We ran ωB97M-V/SMD//B3LYP-D4 with no outer waters on Ru(NH₂OH)(OH)(H₂O)₄⁺ (aq) (octahedral, singlet, ligand bound by 1 amine N, protonated at O on N; ligand, in any protonation state: hydroxylamine) and found that its Ru–ligand Wiberg bond order (amine N donor) is 0.47, its Wiberg bond index (WBI) between Ru and the hydroxo ligand is 0.42, its lowest Ru–H2O bond order (Wiberg) is 0.23 and its Ru–H₂O Wiberg bond order (highest value) is 0.28.